Simulation summary

| compound | symmetry | system | method | remark | highest optical phonon frequency at Γ [cm-1] |
|---|---|---|---|---|---|
| thallous hexafluorophosphate | R-3m | under biaxial strain of +1.6% in the (0001) plane, other dimensions fixed | r2SCAN meta-GGA | without LO-TO splitting | 796 |